[GGA-PBEsol] tetragonal LaAgSb2 (space group P4/nmm), at 4 GPa: shear modulus (Hill average) = 41.62 GPa, Young's modulus (Hill average) = 107.8 GPa, elastic constant C11 = 144.0 GPa, elastic constant C12 = 73.63 GPa, elastic constant C13 = 69.23 GPa, elastic constant C33 = 97.42 GPa